Q: What does PET-OMat-S (machine-learned potential) give for GaAl₄N₂Sb₃ (R3m)?
A: The cell volume per atom is 21 Å^3/atom.